Calculated properties

DFT (LDA) run on intermetallic Cu3Zn (space group P4/mmm, tetragonal) finished: volume per atom = 11.4 Å^3/atom
AM05 run on MgCuAl (space group Imma) finished: density of electronic states g(E) within roughly 0.2 eV on either side of the Fermi level = 0.248 states/eV per atom
r2SCAN+D3(BJ)-ATM run on beta-gallium oxide, +3% (010) biaxial strain, out-of-plane dimension fixed finished: average high-frequency dielectric constant = 3.891, long-wavelength refractive index n_∞ averaged over polarisation directions = 1.973; vs experiment: unstrained Ga2O3 (C2/m): refractive index = 1.92 (at 589 nm); unstrained Ga2O3 (β, C2/m): electronic permittivity = 3.57
evGW0@r2SCAN run on NaH4WNS4 (space group I-4) finished: calculated E_gap = 4.00 eV